Simulation summary

| compound | space group | functional | remark | ΔE_mix vs. P-4m2 Sn7Si and P-4m2 Sn7C [meV/atom] |
|---|---|---|---|---|
| Sn14SiC | I-42m | vdW-DF-C09 | doubtful: it includes the strain energy of another functional's geometry | -19.73 |